Computed values

| formula | symmetry | system | functional | remark | result |
|---|---|---|---|---|---|
| In4Ag2Sc | P4/mmm | - | HSE06 hybrid DFT | - | volume per atom 22 Å³/atom |
| Zr6ZnMgO2 | Fm-3m | - | BEEF-vdW | - | volume per atom 18 Å³/atom |
| SnPd2La | R-3m | - | HSE06 hybrid DFT | - | mean density of states in a window of roughly ±0.2 eV centred on EF 0.520 states/eV per atom; mean carrier speed at the Fermi energy 6.318 10⁵ m/s; Hill-averaged shear modulus GH 31.90 GPa; Hill Young's modulus EH 84.49 GPa; elastic constant C11 153.2 GPa; elastic constant C12 74.42 GPa |
| ZnCdMg2Se4 | P-4m2 | - | WC | - | calculated direct gap Eg,dir 1.475 eV |
| Mg5Se2Te3 | I-4m2 | - | DFT (PBEsol) | without LO-TO splitting | top zone-centre optical mode 296 cm-1 |
| NiCuV | P-6m2 | cell parameters taken from VPtNi | vdW-DF | - | mean density of states in a window of roughly ±0.2 eV centred on EF 1.073 states/eV per atom; mean carrier speed at the Fermi energy 2.566 10⁵ m/s |
| Ga4AuCuLa6 | I4/mmm | - | DFT (PBEsol) | - | bulk modulus B 60 GPa |
| InLaTe2 | R3m | uniaxial strain ε = +2% along [11-20] | r2SCAN meta-GGA | - | lowest optical phonon frequency at Γ (imaginary shown as negative) 40.86 cm-1; one-third of the trace of the high-frequency dielectric tensor 9.411; directionally averaged long-wavelength refractive index 3.068 |
| CrB-type YGe | Cmcm | uniaxial strain ε = -2.4% along [100] | HSE06 hybrid DFT | - | volume per atom 22 Å³/atom |
| SrAuNaSe2 | P2/c | - | r2SCAN meta-GGA | without LO-TO splitting | top zone-centre optical mode 236 cm-1 |
| iron dioxide (FeO2) | P42nm | - | DFT (PBEsol) | - | largest on-site spin moment 1.372 μ_B |
| C15 Co2Zr | - | uniaxial strain ε = -1.6% along [001] | DFT (PBEsol) | - | calculated VBM–CBM gap 0.0 eV |
| HgNi | Pm-3m | -2.25% biaxial strain in the (001) plane, other dimensions held | r2SCAN meta-GGA | - | average nearest-neighbor distance 2.653 Å; shortest Hg–neighbor distance in the first coordination shell 2.653 Å; first-shell Hg bond distance (max.) 2.653 Å |
| HZO (HfZrO4) | P21/m | - | r2SCAN meta-GGA | - | volumetric mass density 7.939 g/cm3; average nearest-neighbor distance 2.062 Å; unit cell dimension a 5.836 Å; lattice constant b 3.469 Å; unit-cell edge length c 7.338 Å; angle β between the conventional lattice vectors a and c 110.0 degrees |
| Ta2MnRu | Fm-3m | - | r2SCAN meta-GGA | - | lowest optical phonon frequency at Γ (imaginary shown as negative) 148.6 cm-1 |
| SnPd4 | Cmmm | - | PET-OMat-S (machine-learned potential) | without LO-TO splitting | top zone-centre optical mode 199 cm-1 |